Computed values

| crystal | case | theory | remark | result |
|---|---|---|---|---|
| clean Si(001)-2x1, rebonded SB-stepped | reaction H2O(g) → OH* + H* (dissociative adsorption) at the two atoms of the upper terrace's last dimer (bare Si and bare Si), 4.73 nm² slab cell | rev-vdW-DF2//r2SCAN+rVV10 | not checked against measurements; the steps were kept buckled, though a level form with spins is lower in some methods | reactant adsorption energy (negative if bound) -0.81 eV; product energy referenced to the separated reactants -2.34 eV |
| SiO2(101) (α-cristobalite) with a surface hydroxyl density of 4.9 nm⁻² in the form of single silanols | etch step (*O)3Si(OH) + COF2(g) → (*O)3SiF + COF(OH)(g) (COF2 replacing OH), lateral cell area of 1.63 nm² | HSE06-D3(BJ)//r2SCAN+rVV10 | not checked against measurements | reactant adsorption energy before reaction (negative means binding) -0.40 eV; overall reaction energy, separated reactants to separated products -0.72 eV; energy change from the separated reactants to the products as adsorbed, desorption not included -1.42 eV; desorption energy of the product molecule 0.70 eV |